According to DFT (PBEsol), a single Ru adatom at a type-A step edge (square microfacet) of Hf(0001) has a relative energy of the lower-edge step site (terrace = 0) of -1.117 eV.